Formula; Symmetry; Theory; Result
Sr2Rh4AuSb3; P-4m2, tetragonal; DFT (r2SCAN); "intraband plasma frequency 3.19 eV; root mean square (RMS) electron velocity on the Fermi surface 3.61 ×10⁵ m/s; ρλ 18.4 ×10⁻¹⁶ Ω m²; smallest intraband plasma frequency 2.41 eV; ω_p,max 3.52 eV; ρλ product along the best axis 15.0 ×10⁻¹⁶ Ω m²"
Ca3Hf3MoN8; R-3m; hybrid DFT (HSE06); calculated energy gap 1.11 eV